First-principles data

Ga3PAsSb (space group P3m1), neutral P-on-Ga antisite (next to 1 P and 3 Sb), 24-atom cell
functional: PBEsol+D3
theoretical gap between filled and empty levels: 0.000 eV

orthorhombic Si4TiV (space group Amm2, no. 38), (010) slab, 3.5 Å slab
functional: DFT-PBE
work function: 4.56 eV

GeI2, V(I)[0] in a sheet, 36 atoms per supercell
functional: DFT-PBE
theoretical widest gap near the Fermi level: 1.349 eV
theoretical gap between filled and empty levels: 0.335 eV

rhombohedral C5Ti8 (space group R-3m, no. 166), O(C) (site 2 of 3), 1/10 substitution
functional: DFT (r2SCAN)
substitution energy: -3.99 eV